Simulation summary

* ZrSc5Fe4Cu2 in I4/mmm, No. 139: DFT-PBEsol calculated VBM–CBM gap 0.0 eV
* AgCu2SnSe4 in I-42m, No. 121, neutral vacancy on the Sn sublattice, vs. pure elements, 32 atoms/cell: r²SCAN+rVV10 (remark: doubtful: it includes the strain energy of another functional's geometry) defect formation enthalpy ΔH_f 3.6 eV
* Ir4CoAl5 (110) surface in P4/mmm, No. 123, slab thickness = 4.2 Å: PBEsol+SOC work function 5.0 eV
* ordered K0.5Na0.5HgBr3 (11-20) surface in R-3, No. 148, slab thickness = 3.6 Å: DFT (r2SCAN) valence band maximum below the vacuum level 6.7 eV
* La3BiS2 in P-3m1, (11-20) surface, 6.4 Å film: hybrid DFT (HSE06) calculated VBM–CBM gap 0.0 eV
* TiVCrMn in F-43m, neutral Cr-on-V antisite, 32-atom cell: DFT (r2SCAN) average outward displacement of the defect's nearest neighbors -0.029 Å, largest displacement magnitude among host-lattice atoms 0.039 Å
* σ-Ni2P2O7 in P21/c, (010) surface, 14.7 Å film: hybrid DFT (HSE06) (remark: not the ground state) valence band maximum below the vacuum level 8.2 eV
* ordered Rb1.5K0.5AuSb in Pm, No. 6, Na at the Rb position (site 1 of 3), substitution level 1/12: hybrid DFT (HSE06) substitutional energy 0.3 eV